Simulation summary

Task: estimate the r2SCAN+rVV10 result for a substrate-free HfO2 film with a thickness of 6 cation layers, cut parallel to the (100) plane of the polar Pca21 crystal (P ∥ c, 3 H2O(ads) per face, 25 Å² cell) (remark: not checked against measurements; some molecules are loosely bound and turn easily; sensitive to the arrangement of H).
Answer: mean bond length of O bound to 3 cations (at the face with the higher vacuum level) 2.12 Å, mean Bader charge of O bound to 3 cations (at the face with the higher vacuum level) -1.33 e, mean bond length of OH bound to 1 cation (at the face with the higher vacuum level) 2.12 Å, mean Bader charge of OH bound to 1 cation (at the face with the higher vacuum level) -0.68 e, mean bond length of OH bound to 2 cations (at the face with the higher vacuum level) 2.13 Å and mean Bader charge of OH bound to 2 cations (at the face with the higher vacuum level) -0.67 e